Task: estimate the LAK on r2SCAN geometries result for an In atom (bonded to 4 O; 3.33 Å from the defect) at interstitial H (charge +1; as a hydroxyl; nearest metals In at 2.8 Å, In at 2.8 Å, Ga at 2.8 Å, In at 2.9 Å and Ga at 2.9 Å) in underdense amorphous InGaZnO4 of density 4.75 g/cm³ (remark: such values missed their lab check, which had only other elements; a learned potential made the glass).
Answer: C_Q(¹¹⁵In) -109 MHz